First-principles data

Q: What does r2SCAN give for Mn-site Fe in tetragonal MnSb2Yb (space group P4/nmm, tetragonal) (1 in 8) (remark: doubtful: the moment doesn't fit the electron count, so bands are partly filled on this k-mesh)?
A: The total spin moment ms of the cell is 0.561 μB and the largest local magnetic moment (spin contribution) is 4.037 μB.

Task: estimate the r2SCAN result for monoclinic Al3Ge2Sc2 (space group C2/m, monoclinic).
Answer: lattice parameter a 9.748 angstrom, lattice parameter b 3.938 angstrom, unit cell dimension c 6.490 angstrom, density ρ 4.258 g cm⁻³, average distance from each atom to its closest neighbor 2.617 angstrom and cell angle beta (conventional cell) 98.22 degrees

Q: What does PBEsol give for the tetragonal MoPt4(100) surface (space group I4/m, tetragonal) (15.5 Å film)?
A: The density of states within about 0.2 eV of the Fermi energy is 0.805 states/eV per atom.

Q: What does HSE06 give for Zr-site Nb in tetragonal AsAuZr4 (space group P4/mcc, tetragonal) (1 in 16)?
A: The ΔE_sub is 0.7 eV.

Q: What does r2SCAN give for the (110) surface of MgMo4Ir5 (space group P4/mmm) (7.8 Å film)?
A: The average distance from each atom to its closest neighbor is 2.625 angstrom, the film thickness measured between the outermost atomic centers is 6.830 angstrom and the minimum interatomic distance is 2.574 angstrom.

Task: estimate the LDA result for an isolated sheet of monoclinic Hf3Se4TaTe4 (space group Cm, monoclinic) (2 layers).
Answer: density of states within about 0.2 eV of the Fermi energy 0.389 states/eV per atom

Q: What does optB86b-vdW give for the (010) surface of In2PAs (space group Pmc21) (21.9 Å film)?
A: The IP is 5.0 eV.

Q: What does PBEsol give for a neutral Pd vacancy (site 3 of 5) in WMnPd14 (space group P4/mmm) (32-atom cell, from the pure elements)?
A: The energy of formation is 1.9 eV.

Q: What does HSE06 give for S-site N in NiAs-type niobium monosulfide (space group P6_3/mmc, hexagonal) (1 in 18)?
A: The ΔE_sub is 1.1 eV.

Q: What does AM05 give for a neutral Mg-site vacancy (site 2 of 4) in orthorhombic GaMg6Zn (space group Amm2, orthorhombic) (32-atom cell)?
A: The density of states within about 0.4 eV of the Fermi energy is 0.362 states/eV per atom.

Task: estimate the PBEsol result for rhombohedral Mg3OSe5Zn3 (space group R32, rhombohedral).
Answer: highest phonon frequency at q = 0 for the cell used in the calculation 569.8 cm⁻¹

Task: estimate the PET-MAD-S 1.6 (machine-learned potential) result for Pd16AgAu (space group C2/m).
Answer: transverse elastic wave velocity in the polycrystal 1.780 km/s and elastic Debye temperature θD 241.6 K

Q: What does HSE06 give for Ni substituting for Au in LaAuBi2 (space group P4/nmm) (1 in 8)?
A: The ΔE_sub is 0.6 eV.

Task: estimate the r2SCAN result for tetragonal CoTi3Zn2 (space group P4/mmm, tetragonal) (remark: doubtful: the cells may be in different spin or electronic states, so their differences needn't come from the stated change).
Answer: lattice parameter a 3.043 angstrom and unit cell dimension c 9.364 angstrom

Task: estimate the BEEF-vdW result for a neutral Cu antisite on the Pd site in tetragonal CuMgPd2 (space group P4/mmm, tetragonal) (32-atom cell).
Answer: density of states within about 0.4 eV of the Fermi energy 0.264 states/eV per atom

Q: What does r2SCAN+D3(BJ) give for trigonal Hf3S5Se3Zr (space group P3m1, trigonal)?
A: The lattice parameter a is 3.682 angstrom and the unit cell dimension c is 23.96 angstrom.

Task: estimate the r2SCAN result for the hexagonal Se2TeZn3(10-10) surface (space group P6_3mc, hexagonal) (10.6 Å film).
Answer: electron affinity (EA) 3.7 eV

Task: estimate the r2SCAN result for the (101) surface of MgYSc4 (space group P4/mmm) (9.6 Å film).
Answer: average distance from each atom to its closest neighbor 3.125 angstrom, film thickness measured between the outermost atomic centers 8.298 angstrom and minimum interatomic distance 3.025 angstrom

Q: What does r2SCAN give for the tetragonal Mo2O6V(001) surface (space group P4_2/mnm, tetragonal) (8.3 Å film) (remark: doubtful)?
A: The average distance from each atom to its closest neighbor is 1.901 angstrom.

Task: estimate the r2SCAN result for a neutral In-on-As antisite (next to 4 In) in In3Al2P3As2 (space group Imm2) (30-atom cell, from the pure elements).
Answer: energy of formation 2.5 eV

Task: estimate the HSE06 result for the (001) surface of HfAs (space group Cmcm) (17.5 Å film).
Answer: vacuum work function 3.2 eV

Task: estimate the HSEsol result for the tetragonal AsBiCa2(110) surface (space group P4/mmm, tetragonal) (5.0 Å film) (remark: doubtful).
Answer: density of states within about 0.2 eV of the Fermi energy 0.253 states/eV per atom

Q: What does rVV10 give for Sn substituting for Nb in NbOBrI2 (space group C2) (25% Sn)?
A: The calculated largest eigenvalue gap in the neighborhood of the Fermi level is 0.631 eV and the calculated HOMO-LUMO energy gap ΔEHL is 0.000 eV.

Task: estimate the r2SCAN result for Te-site Br in trigonal HgSe3TeZn3 (space group P3m1, trigonal) (1 in 4).
Answer: lattice parameter a 4.088 angstrom, unit cell dimension c 14.11 angstrom, ⟨dNN⟩ (dopant site, 4-fold coordination) 2.868 angstrom and atomic volume change ΔΩ/Ω0 -0.630 %